SrZnO2 (Pnma), (010) surface, 6.6 Å film; r²SCAN+D4; ionisation energy: 5.04 eV
LiTlZnSe₂ (C2/m, monoclinic); HSE06; computed energy gap: 2.18 eV